WRu3 (space group P63/mmc, no. 194) by vdW-DF-cx => magnetic moment per atom 0.00 μB/atom